Within PBE0-D3(BJ)/SMD//B3LYP-D4, the oxidative attack of H2O2 on the Si–Si bond of the SiGe model cluster SiH2(OH)-Si(GeH3)3 in aqueous solution (multistep oxidation in 1 M etchant with 3 extra explicit solvent waters) (remark: this method missed its lab check) is found to have a Gibbs free energy of activation ΔG‡ at 25 °C for the greatest climb from the reactants or any previously reached minimum of 84.9 kJ/mol and a common logarithm of the transition-state theory (TST) rate per bond per second in 1 molar etchant at 25 °C of -2.1.
Within r2SCAN-D4/SMD//B3LYP-D4, Si–Si scission by aqueous HF/H3O⁺ in Si(OH)3-SiH3 (Si cluster model) (3 additional explicit water molecules, 1 M preassociated etchant, associative pathway) (remark: this method missed its lab check) is found to have a Gibbs free energy of activation ΔG‡ at 25 °C for the greatest climb from the reactants or any previously reached minimum of 98.8 kJ/mol and a log10 of the reaction rate per bond in 1/s from the Eyring equation at 25 °C with the preassociated etchant complex at 1 M of -4.5.
the aqueous oxidation of the Si-Si bond of SiH(SiH3)2-SiH3 (a cluster model of silicon) by H2O2 with F⁻ (stepwise oxidation mechanism, with 3 additional explicit waters, etchant as a preformed complex at 1 M) was studied in ωB97M-V/SMD//B3LYP-D4 (remark: this method missed its lab check), where its Gibbs free energy of activation ΔG‡ at 25 °C for the greatest climb from the reactants or any previously reached minimum equals 107.3 kJ/mol and its log10 of the reaction rate per bond in 1/s from the Eyring equation at 25 °C with the preassociated etchant complex at 1 M equals -6.0.
Within r2SCAN-D4/SMD//B3LYP-D4, the Si–C bond-breaking reaction of Si(CH2SiH3)2F-CH2SiH3 (a cluster modeling SiC or SiCO) with HF2⁻ in water (1 M etchant, +3 explicit H2O, direct reaction, no adduct formed) (remark: this method missed its lab check; B3LYP-D4 and ωB97M-V disagree, so the saddle may be misplaced) is found to have a Gibbs free energy of activation ΔG‡ at 25 °C for the greatest climb from the reactants or any previously reached minimum of 145.8 kJ/mol and a common logarithm of the transition-state theory (TST) rate per bond per second in 1 molar etchant at 25 °C of -12.7.
Within ωB97M-V/SMD//B3LYP-D4, the Ge(SiH3)2F-H + CH3CO3H reaction in water (Ge-H bond oxidation, SiGe cluster model) (multistep oxidation in 1 M etchant with 3 extra explicit solvent waters) (remark: this method missed its lab check; B3LYP-D4 and ωB97M-V disagree, so the saddle may be misplaced; probably too high, as this functional overestimates saddles with a long O-O bond; ωB97M-V's barriers for Ge and SiGe are far above those from measured etch rates) is found to have a Gibbs free energy of activation ΔG‡ at 25 °C for the greatest climb from the reactants or any previously reached minimum of 125.6 kJ/mol, a common logarithm of the transition-state theory (TST) rate per bond per second in 1 molar etchant at 25 °C of -9.2 and a log_10 of the per-bond second-order Eyring rate constant (M⁻¹ s⁻¹) at 25 °C in the dilute limit of -9.2.
Within LC-ωPBE-D3(BJ)/SMD//B3LYP-D4, the wet-etch step in which NH3 in water breaks the Zr-O bond of the ZrO2 cluster model Zr(OH)3-OZr(OH)3 (extra explicit waters: 3, etchant: 1 M, path: new group binds to the metal first) (remark: this method missed its lab check; the metal has fewer neighbors than in many solids, so may react far more easily than its film; the metal may hold too few waters; ωB97M-V's barriers on metals are below measured ones; forms with a further bridge, which can be much lower, were left out) is found to have a Gibbs free energy of activation ΔG‡ at 25 °C for the greatest climb from the reactants or any previously reached minimum of 65.7 kJ/mol and a common logarithm of the transition-state theory (TST) rate per bond per second in 1 molar etchant at 25 °C of 1.3.
Within LC-ωPBE-D3(BJ)/SMD//B3LYP-D4, the wet-etch step in which HF in water breaks the Ge-S bond of the GeS2 cluster model GeH2(OH)-SGeH3 (associative alternative to the lowest reaction path identified, at 1 M etchant with 3 more explicit waters) (remark: this method missed its lab check) is found to have a Gibbs free energy of activation ΔG‡ at 25 °C for the greatest climb from the reactants or any previously reached minimum of 73.4 kJ/mol.
the H3PO4-assisted Si-O hydrolysis step in aqueous etching of SiO2 (modeled by the Si(OH)3-OSiH3 cluster) (associative alternative to the lowest reaction path identified, at 1 M etchant with 3 more explicit waters) was studied in ωB97M-V/SMD//B3LYP-D4 (remark: this method missed its lab check), where its Gibbs free energy of activation ΔG‡ at 25 °C for the greatest climb from the reactants or any previously reached minimum equals 84.5 kJ/mol.
the aqueous cleavage of the Si-O bond of Si(CH2Cl)(OH)2-OSiH3 (a cluster model of a low-k film or a silane's monolayer) by acid hydrolysis with H3O⁺ (3 additional explicit H₂O, etchant at 1 mol L⁻¹, associative reaction path) was studied in PBE0-D3(BJ)/SMD//B3LYP-D4 (remark: this method missed its lab check; probably too high, as the hydronium must stay beside the bond), where its Gibbs free energy of activation ΔG‡ at 25 °C for the greatest climb from the reactants or any previously reached minimum equals 92.5 kJ/mol and its common logarithm of the transition-state theory (TST) rate per bond per second in 1 molar etchant at 25 °C equals -3.4.
the aqueous cleavage of the Si-O bond of Si(OH)2-O in the ring Si(OH)2O(SiH2O)3 (a cluster model of SiO2) by HF2⁻ (3 further explicit waters, etchant at 1 mol/L, associative path) was studied in ωB97M-V/SMD//B3LYP-D4 (remark: this method missed its lab check), where its Gibbs free energy of activation ΔG‡ at 25 °C for the greatest climb from the reactants or any previously reached minimum equals 38.6 kJ/mol, its common logarithm of the transition-state theory (TST) rate per bond per second in 1 molar etchant at 25 °C equals 6.0 and its log_10 of the per-bond second-order Eyring rate constant (M⁻¹ s⁻¹) at 25 °C in the dilute limit equals 6.0.
the aqueous cleavage of the Si-O bond of SiF3-OSiH3 (a cluster model of SiO2) by water (helped by F⁻) (3 further explicit waters, etchant at 1 mol/L, an alternative to the lowest path found, associative path) was studied in PBE0-D3(BJ)/SMD//B3LYP-D4 (remark: this method missed its lab check; rough, as a constrained structure stands in for a saddle), where its Gibbs free energy of activation ΔG‡ at 25 °C for the greatest climb from the reactants or any previously reached minimum equals 57.6 kJ/mol.
F⁻-induced Ge–O bond scission in the GeO2 model cluster Ge(OH)3-OGe(OH)3 in water (associative alternative to the lowest reaction path identified, at 1 M etchant with 3 more explicit waters) was studied in ωB97M-V/SMD//B3LYP-D4 (remark: this method missed its lab check), where its Gibbs free energy of activation ΔG‡ at 25 °C for the greatest climb from the reactants or any previously reached minimum equals 67.2 kJ/mol.
the aqueous cleavage of the Si-O bond of SiH3-OSiH3 (a cluster model of hydrogen silsesquioxane) by HF with H3O⁺ (3 further explicit waters, etchant at 1 mol/L, its parts already together, an alternative to the lowest path found, associative path) was studied in DLPNO-CCSD(T)/CBS//B3LYP-D4 plus ωB97M-V/SMD solvation (remark: this method missed its lab check; rough, as a constrained structure stands in for a saddle), where its Gibbs free energy of activation ΔG‡ at 25 °C for the greatest climb from the reactants or any previously reached minimum equals 67.7 kJ/mol.
Si-O bond breaking by OH⁻(aq) in SiO2 modeled as a Si(OH)3-OSi(OH)3 cluster (2 additional explicit H₂O, etchant at 1 mol L⁻¹, associative reaction path) was studied in PBE0-D3(BJ)/SMD//B3LYP-D4 (remark: this method missed its lab check), where its Gibbs free energy of activation ΔG‡ at 25 °C for the greatest climb from the reactants or any previously reached minimum equals 48.2 kJ/mol and its common logarithm of the transition-state theory (TST) rate per bond per second in 1 molar etchant at 25 °C equals 4.4.
the aqueous cleavage of the B-N bond of B(NH2)(OH)-NHB(NH2)2 (a cluster model of boron nitride) by HF2⁻ (3 additional explicit H₂O, etchant at 1 mol L⁻¹, associative reaction path) was studied in r2SCAN-D4/SMD//B3LYP-D4 (remark: this method missed its lab check), where its Gibbs free energy of activation ΔG‡ at 25 °C for the greatest climb from the reactants or any previously reached minimum equals 43.7 kJ/mol and its common logarithm of the transition-state theory (TST) rate per bond per second in 1 molar etchant at 25 °C equals 5.1.
the aqueous cleavage of the Ti-N bond of Ti(OOH)(OH)2-NHTi(OH)3 (a cluster model of titanium nitride in peroxide) by H3PO4 (extra explicit waters: 3, etchant: 1 M, path: new group binds to the metal first) was studied in ωB97M-V/C-PCM//B3LYP-D4 (remark: this method missed its lab check; the metal has fewer neighbors than in many solids, so may react far more easily than its film; the metal may hold too few waters; ωB97M-V's barriers on metals are below measured ones; forms with a further bridge, which can be much lower, were left out), where its Gibbs free energy of activation ΔG‡ at 25 °C for the greatest climb from the reactants or any previously reached minimum equals 59.2 kJ/mol and its common logarithm of the transition-state theory (TST) rate per bond per second in 1 molar etchant at 25 °C equals 2.4.